crystal, symmetry, method, hole mass (harmonic mean over directions) [m_e]
ScBiAu2O4, "P-3m1, no. 164", mBJ, 0.640